Within MACE-MPA-0 (machine-learned potential), Cu2KNaTe2 [P-3m1, No. 164] is found to have an elastic constant C44 of 8.77 GPa, a Poisson's ratio (Hill average) of 0.268, a longitudinal speed of sound in a polycrystal of 3.336 km/s, a transverse speed of sound in a polycrystal of 1.877 km/s and an elastic Debye temperature of 206.1 K.
Within BLYP, Al2Hf2O7 [C2/m, No. 12] is found to have an electron effective mass of 0.67 electron masses.
Within r²SCAN, C2Mg [P4_2/mnm, No. 136] is found to have a mean electronic relative permittivity of 3.907, a long-wavelength refractive index (mean over directions) of 1.977 and a birefringence (extraordinary less ordinary index) of -0.157.
Within GGA-PBEsol, GeTa [P-6m2, No. 187] is found to have a density of states within about 0.2 eV of the Fermi level of 0.424 states/eV per atom, a mean Fermi velocity of 6.425 10⁵ m/s, a Drude plasma energy (mean over directions) of 5.829 eV, a Drude plasma energy (in the basal plane) of 5.828 eV, a Drude plasma energy (along c) of 5.830 eV and a resistivity times mean free path, ρλ (mean over directions) of 11.47 10⁻¹⁶ Ω m².
Ag3Au [Pmm2, No. 25] was studied in GGA-PBEsol, where its density of states within about 0.2 eV of the Fermi level equals 0.253 states/eV per atom, its mean Fermi velocity equals 11.36 10⁵ m/s, its Drude plasma energy (mean over directions) equals 8.177 eV and its resistivity times mean free path, ρλ (mean over directions) equals 9.290 10⁻¹⁶ Ω m².
Within r²SCAN, ordered AgBr0.2I0.8 [I4/mmm, No. 139] (+2% biaxial strain in the (110) plane, other dimensions held) is found to have a mean electronic relative permittivity of 6.014 and a long-wavelength refractive index (mean over directions) of 2.452.
Within DFT-LDA, Ag2AsS3 [Imm2, No. 44] (remark: without LO-TO splitting) is found to have a highest zone-center phonon of 363 cm⁻¹.
Within DD-PBE0, MgRbSb [P4/nmm, No. 129] (at 1 GPa) is found to have a calculated smallest direct gap of 1.922 eV.
HfS2Se2Zr [Cm, No. 8] (+2% uniaxial strain along [010]) was studied in r2SCAN+D3(BJ), where its lowest optical phonon at the zone centre (negative if imaginary) equals 62.51 cm⁻¹.
I3PZn3 [Pm, No. 6] was studied in r²SCAN (remark: doubtful: two programs disagree under PBEsol), where its hole mass (harmonic mean over directions) equals 1.018 m_e.
AgNi2S4V [P-42m, No. 111] (+2.4% uniaxial strain along [110]) was studied in r2SCAN+rVV10, where its magnetic moment equals 0.2 μB per atom.
Fe2NaSe4Tl [C2, No. 5] was studied in GGA-PBEsol, where its formation energy equals -0.4 eV per atom.
Within SevenNet-l3i5 (machine-learned potential), Nb2RhTa3 [P4/mmm, No. 123] is found to have a bulk modulus of 210 GPa.
Within PET-OMAD-S (machine-learned potential), ordered Sc0.6Al0.4N [Immm, No. 71] is found to have a volume of 10 Å³ per atom.
Within r²SCAN, Sn2AlNbO6 [Pmm2] (remark: doubtful) is found to have a hole mass (harmonic mean over directions) of 0.480 m_e.
Within Stillinger-Weber (force field), Cd5HgS4Se2 [P3m1, No. 156] is found to have a volume of 26 Å³ per atom.